HSE03 gives the (001) surface plane of InAlTe3 [P21/c] (film 11.1 angstroms in thickness) an electron affinity (EA) of 4.16 eV.

rev-vdW-DF2 gives the (11-20) surface of K2PbSnAs2 [P3m1] (6.3 Å film) an electron affinity (EA) of 2.87 eV.

r2SCAN meta-GGA gives a neutral Se-on-Sn antisite in a sheet of Sn2TeSe6 (27-atom cell) an electron affinity (EA) of 5.00 eV.

HSE06 hybrid DFT predicts that an ultrathin sheet of P2WO8 [P-3m1] (N = 2 layers) has an electron affinity (EA) of 8.16 eV.

r2SCAN meta-GGA predicts that the (010) surface plane of LaAsS [Pnma] (film 7.9 angstroms in thickness) has an electron affinity (EA) of 4.27 eV.

HSE06 hybrid DFT gives the (010) surface plane of LiCNS [Pnma] (film 9.1 angstroms in thickness) an electron affinity (EA) of 1.71 eV.

HSE06 hybrid DFT predicts that the (11-20) surface plane of RhAl3S6 [R-3] (film 6.0 angstroms in thickness) has an electron affinity (EA) of 5.28 eV.

r2SCAN meta-GGA predicts that the (100) surface plane of CuAl2AsSe2 [I-4m2] (film 3.9 angstroms in thickness) has an electron affinity (EA) of 3.68 eV.

DFT-LDA predicts that the (010) surface of CaAs2 [Pnma] (3.8 Å film) has an electron affinity (EA) of 4.20 eV.

HSE06 hybrid DFT predicts that the (11-20) surface plane of HgZn3S3Se [R3m] (film 7.8 angstroms in thickness) has an electron affinity (EA) of 3.85 eV.

HISS gives a vanadium dopant on a zirconium site in a sheet of Hf2ZrS4Se2 (1-in-4 replacement) (remark: doubtful: the run may have ended in a false, metastable or unconverged electronic or spin state) an electron affinity (EA) of 6.79 eV.

r2SCAN+rVV10 gives an ultrathin sheet of Fe2Ga2S5 [P-3m1] (layer count 1) (remark: not the ground state) an electron affinity (EA) of 3.96 eV.

Measurements on Al2O3 (amorphous) find an electron affinity of 3 eV. HSE06@PBE predicts that the (100) surface plane of theta-Al2O3 (film 11.5 angstroms in thickness) has an electron affinity (EA) of 1.97 eV.

HSE06 hybrid DFT gives the (100) surface of Pb4GeSe5 [I4] (9.5 Å film) an electron affinity (EA) of 3.24 eV.

HSE06 hybrid DFT gives the (001) surface of Mn2CuAs2O8 [P-1] (12.3 Å film) an electron affinity (EA) of 4.50 eV.

WC predicts that the (11-20) surface plane of LaPbSbO6 [P312] (film 10.9 angstroms in thickness) has an electron affinity (EA) of 5.02 eV.

r2SCAN meta-GGA gives the (100) surface of Mg2C3 [Pnnm] (13.2 Å film) an electron affinity (EA) of 3.39 eV.

r2SCAN meta-GGA predicts that the (100) surface plane of Cs2PdI2Cl4 [I4/mmm] (film 8.0 angstroms in thickness) has an electron affinity (EA) of 5.13 eV.

HSE12 gives the (11-20) surface of RbKZn2P2 [P-3m1] (10.1 Å film) an electron affinity (EA) of 2.07 eV.

vdW-DF2 gives the (110) surface plane of Sr3CaS4 [P4/mmm] (film 14.7 angstroms in thickness) an electron affinity (EA) of 2.45 eV.

SOGGA gives the (10-10) surface plane of Cs2SrMnBr6 [P-3m1] (film 20.0 angstroms in thickness) an electron affinity (EA) of 2.79 eV.

HSE06 hybrid DFT predicts that the (10-10) surface plane of alpha-UO3 [P-3m1] (film 19.5 angstroms in thickness) has an electron affinity (EA) of 5.30 eV.

mBEEF predicts that the (100) surface plane of Al2BP2As [I-4m2] (film 7.3 angstroms in thickness) has an electron affinity (EA) of 4.85 eV.

HSE06 hybrid DFT predicts that a (100) slab of K2CaBr4 (approximately 12 Å thick, indexed in the ordered unit cell, with Cl on the outermost Br sites) has an electron affinity (EA) of 1.35 eV.

BEEF-vdW gives the (11-20) surface of InGa4AsSb4 [R3m] (4.3 Å film) an electron affinity (EA) of 4.03 eV.

TM predicts that a (010) slab of AgAlTe2 (parent-cubic {110} orientation, thickness of about 9 Å, with replacement of the outermost tellurium by selenium) has an electron affinity (EA) of 4.23 eV.

r2SCAN+D4+SOC predicts that the (100) surface of In3P2As [Pmn21] (4.2 Å film) has an electron affinity (EA) of 3.52 eV.

r2SCAN meta-GGA gives the (001) surface plane of BaScCuTe3 [P21/m] (film 9.2 angstroms in thickness) an electron affinity (EA) of 3.77 eV.

HSE06 hybrid DFT predicts that the (101) surface of LaAgF4 [P4/mmm] (6.6 Å film) has an electron affinity (EA) of 2.69 eV.

rVV10 predicts that an ultrathin sheet of W3Mo2S5Se5 [Cm] (layer count 1) (remark: doubtful) has an electron affinity (EA) of 3.97 eV.

r2SCAN meta-GGA predicts that the (010) surface plane of SrZrO3 [C2/c] (film 10.0 angstroms in thickness) has an electron affinity (EA) of 1.34 eV.

r2SCAN meta-GGA predicts that the (110) surface plane of Al2Se3 [Imm2] (film 14.5 angstroms in thickness) has an electron affinity (EA) of 3.79 eV.